Calculated properties

Q: What does r2SCAN give for the (1 0 4) face of Sc$_4$AgCd$_3$ intermetallic in P4/mmm?
A: The surface energy is 1.23 J/m2.

Q: What does r2SCAN give for the (001) surface of Zr2TcTl in P4/mmm?
A: The surface energy is 1.16 J/m2.

Q: What does r2SCAN give for the (011) surface of Nb4Mo3Ru in Pmmm?
A: The surface energy is 3.07 J/m2.

Q: What does r2SCAN give for the (10$\bar{1}$7) face of Na$_5$BrCl$_4$ in R$\bar{3}$m?
A: The surface energy is 0.25 J/m2.

Task: estimate the r2SCAN result for the (0 1 1) face of CaNi$_6$Zn$_6$ intermetallic in Immm (spin-restricted).
Answer: surface energy 1.55 J/m2

Q: What does r2SCAN+rVV10 give for the (1 0 0) face of zirconium vanadium carbide (ZrV$_2$C) in Cmmm?
A: The surface energy is 2.33 J/m2.

Task: estimate the r2SCAN result for the (0 1 1) face of Ca$_7$Ag(O$_2$)$_8$ in P1 (remark: may be polar).
Answer: surface energy 0.64 J/m2

Q: What does r2SCAN give for the (2 0 $\bar{1}$) face of tantalum platinum silicide (Ta$_{11}$PtSi$_{24}$) in C2?
A: The surface energy is 1.97 J/m2.